DFT results

We ran LDA (VWN) on CrPt<sub>12</sub>Zn<sub>3</sub> intermetallic [P4/mmm] (biaxial ε<sub>∥</sub> = -1%, (001) plane) and found that its magnetization M is 0.12 μ_B/atom.
We ran PBEsol on dicobalt boride (Co<sub>2</sub>B) [I4/mcm] (↑↓↑↓ spin stacking of (001) planes) and found that its magnetization M is 0.00 μ_B/atom. As measured, Co2B (I4/mcm) has a saturation moment per atom of 0.507 μB (printed per 3d atom).
We ran PBEsol on BaFeSbO<sub>6</sub> [P312] (using the BaRuSbO<sub>6</sub> cell parameters) and found that its magnetization M is 0.33 μ_B/atom.
When Fe<sub>2</sub>Rh<sub>8</sub>Zn<sub>2</sub>SnPb<sub>3</sub> [I4/mmm] (-1.6% strain applied along the [001] axis) is calculated with PBEsol, the magnetization M is 0.50 μ_B/atom.
When Ca<sub>2</sub>Ti<sub>2</sub>As<sub>2</sub>OCl<sub>2</sub> [I4/mmm] (biaxial ε<sub>∥</sub> = +0.75%, (001) plane) is calculated with HSE06, the magnetization M is 0.21 μ_B/atom.
We ran PBEsol on PbCa<sub>2</sub>CuSi<sub>2</sub>O<sub>8</sub> [P-3m1] (using the BaCa<sub>2</sub>CuSi<sub>2</sub>O<sub>8</sub> cell parameters) and found that its magnetization M is 0.07 μ_B/atom.
We ran r2SCAN on copper aluminate spinel (uniaxially strained by +1% along [111], zero transverse strain) and found that its magnetization M is 0.14 μ_B/atom.
When ScMnRh<sub>2</sub> intermetallic [P4/mmm] is calculated with WC, the magnetization M is 1.07 μ_B/atom.